DFT results

YUSe5 (P42mc) | r2SCAN meta-GGA | ΔH_f: -1.43 eV atom⁻¹